Simulation summary

Cu<sub>2</sub>O(100) model of the Cu native oxide, with 5.6 bridging OH sites per nm², reaction O-H* + Hf(OiPr)4 → O-Hf(OiPr)3* + iPrOH (Hf(OiPr)4 = tetraisopropoxohafnium), 1.43 nm² cell
functional: optB88-vdW//r²SCAN+rVV10
remark: not checked against measurements
ΔE<sub>rxn</sub> (separated reactants → adsorbed products): -1.97 eV
reaction energy to the fully separated products, referenced to the separated reactants: -1.18 eV
E<sub>des</sub> of the gaseous product: 0.79 eV